Computed values

Task: estimate the DFT-HSE06 result for intermetallic Ti2W5 in #166.
Answer: density of states within about 0.2 eV of the Fermi level 0.739 states/eV per atom

Task: estimate the DFT-r2SCAN result for the silver copper antimonide AgCuSb in #216.
Answer: density of states within about 0.2 eV of the Fermi level 0.331 states/eV per atom, mean Fermi velocity 10.15 10⁵ m/s, Drude plasma energy (mean over directions) 6.899 eV and resistivity times mean free path, ρλ (mean over directions) 10.82 10⁻¹⁶ Ω m²

Task: estimate the HSEsol+SOC result for the zirconium rhodium indium germanide Zr3RhIn3Ge2 in #189.
Answer: density of states within about 0.2 eV of the Fermi level 0.565 states/eV per atom

Task: estimate the rev-vdW-DF2 result for intermetallic CuPt2Zn in #119.
Answer: density of states within about 0.2 eV of the Fermi level 0.638 states/eV per atom and mean Fermi velocity 4.164 10⁵ m/s

Q: What does r2SCAN+SOC give for intermetallic W2AlRh in #25?
A: The density of states within about 0.2 eV of the Fermi level is 0.488 states/eV per atom and the mean Fermi velocity is 4.140 10⁵ m/s.

Q: What does AM05 give for the beryllium manganese selenide BeMn3Se4 in #160 (remark: not the ground state)?
A: The density of states within about 0.2 eV of the Fermi level is 0.286 states/eV per atom, the spin polarisation near the Fermi level is -77.64 % and the largest spin moment on one atom is 4.337 μB.

Q: What does DFT (LDA) give for the calcium silver zinc silicide CaAgZnSi2 in #119?
A: The density of states within about 0.2 eV of the Fermi level is 0.200 states/eV per atom, the shear modulus (Hill average) is 50.42 GPa, the Young's modulus (Hill average) is 127.5 GPa, the elastic constant C11 is 156.8 GPa, the elastic constant C12 is 40.36 GPa and the elastic constant C13 is 60.42 GPa.

Task: estimate the MS2 result for the nickel copper antimonide NiCuSb2 in #164.
Answer: density of states within about 0.2 eV of the Fermi level 0.371 states/eV per atom and mean Fermi velocity 7.516 10⁵ m/s